First-principles data

Q: What does BLYP give for hexagonal RbKNaAs (P6$_{3}$mc, No. 186)?
A: The cell volume per atom is 37.7 Å^3/atom.

Task: estimate the HSEsol result for Sc3RuAg2 (P4/mmm) (+2% uniaxial strain along [001], other dimensions held).
Answer: DOS near E$_{F}$ (about ±0.2 eV) 0.513 states/eV per atom, E$_{strain}$ 3.134 meV atom⁻¹ and uniaxial normal stress (compression negative) 2.844 GPa

Q: What does optB86b-vdW give for trigonal K$_{2}$PbCl$_{6}$ (P$\bar{3}$m1, No. 164)?
A: The average electron effective mass is 0.42 mₑ.

Q: What does DFT (r2SCAN) give for double perovskite Ba$_{2}$YSbO$_{6}$ (Fm$\bar{3}$m, No. 225)?
A: The computed lowest direct bandgap is 4.758 eV.

Q: What does rVV10 give for 3R-WSe$_{2}$?
A: The ΔE relative to 2H is 1.25 meV atom⁻¹.

Q: What does DFT (PBEsol) give for monoclinic PNO (Cc, No. 9) (ε$_{biax}$ = +1.5% in the (001) plane)?
A: The computed lowest direct bandgap is 5.403 eV.

Q: What does DFT (PBEsol) give for monoclinic InSn (C2/m, No. 12)?
A: The cell volume per atom is 26.1 Å^3/atom.

Task: estimate the DFT (PBEsol) result for tetragonal BaAg$_{2}$AuZn (I4mm, No. 107).
Answer: cell volume per atom 22.5 Å^3/atom